Computed values

crystal & space group & system & functional & calculated smallest direct gap [eV] & experiment \\
\hline
(100)-oriented tetragonal Al3PAs2 surface & #119 & 4.0 Å thick & revPBE & 2.233 & - \\
trigonal ZrPCl & #156 & 2D sheet, number of layers: 2 & PBE+D3(BJ) & 1.371 & - \\
(010)-oriented monoclinic Cd4PbS5 surface & #12 & 3.9 Å thick & PBE0@PBE & 3.468 & - \\
rhombohedral GaS & #160 & 2D sheet, 1 monolayer & PBE0@PBE & 4.325 & bulk GaS (P63/mmc): smallest direct gap = 2.8 eV (298 K, approximate one-photon absorption edge) \\